Simulation summary

| Crystal | Method | Remark | Static dielectric constant ε_0 |
|---|---|---|---|
| glassy Ge₀.₄₉Sb₀.₀₆Te₀.₁₈Se₀.₂₇ | r2SCAN | a learned potential made the glass | 27.1 |
| glassy Ti₀.₆₉Hf₀.₁₃Si₀.₁₃Sr₀.₀₅O₁.₉₅ | r2SCAN | a learned potential made the glass | 22.0 |